Q: What does HSE06 give for an O vacancy near the interface of SiO2 on the polar faces of 4H-SiC (3.5 Å into the amorphous SiO2 from interface 1, the Si face, (0001), of 4H-SiC against SiO2, total charge 0, reaction: Si-Si + a free H atom → Si• + H-Si, or a bridge of H) (remark: one path at one site in one model; the start is hardly a minimum; the reactants have a lower arrangement; not checked against measurements)?
A: The ΔE_IS vs. the neutral site and an isolated H atom is 0.42 eV.

Task: estimate the r2SCAN result for an O-vacancy defect near the SiO₂/Si(001) interface, structure 3 (5.7 Å into the amorphous SiO2 from interface 1, total charge 0, reaction: Si-Si + a free H atom → Si• + H-Si, or a bridge of H) (remark: one path at one site in one model; the start is hardly a minimum; not checked against measurements).
Answer: ΔE_IS vs. the neutral site and an isolated H atom -0.09 eV